Task: estimate the r²SCAN result for Y2Ni2Ag in Cmmm, No. 65.
Answer: ħω_p 4.27 eV, v_F,rms 4.22 ×10⁵ m/s, ρλ 12.0 ×10⁻¹⁶ Ω m², smallest principal plasma frequency 3.96 eV, maximum plasma frequency 4.56 eV and ρλ along the most favorable axis 10.6 ×10⁻¹⁶ Ω m²

Q: What does r²SCAN give for Sr2RhPtIn4 in Amm2, No. 38?
A: The ħω_p is 4.27 eV, the v_F,rms is 6.38 ×10⁵ m/s, the ρλ is 17.8 ×10⁻¹⁶ Ω m², the smallest principal plasma frequency is 3.45 eV, the maximum plasma frequency is 4.83 eV and the ρλ along the most favorable axis is 14.3 ×10⁻¹⁶ Ω m².

Task: estimate the r²SCAN result for Sm5Ga3 in I4/mcm.
Answer: ħω_p 1.71 eV, v_F,rms 1.84 ×10⁵ m/s, ρλ 35.6 ×10⁻¹⁶ Ω m², smallest principal plasma frequency 1.13 eV, maximum plasma frequency 1.93 eV and ρλ along the most favorable axis 28.5 ×10⁻¹⁶ Ω m²

Q: What does r²SCAN give for TaW4Si10 in I4/mmm, No. 139?
A: The ħω_p is 3.08 eV, the v_F,rms is 6.10 ×10⁵ m/s, the ρλ is 32.7 ×10⁻¹⁶ Ω m², the smallest principal plasma frequency is 2.22 eV, the maximum plasma frequency is 3.43 eV and the ρλ along the most favorable axis is 26.4 ×10⁻¹⁶ Ω m².